We ran GGA-PBEsol on Sc4YN5 in R-3m and found that its bulk modulus is 201 GPa.

We ran GGA-PBE on Hg3MgS3Se in No. 6 (biaxially strained by +2% in the (001) plane) and found that its longest distance from Hg to its first shell of neighbours is 2.696 Å and its strain normal to the (001) plane is -2.126 %.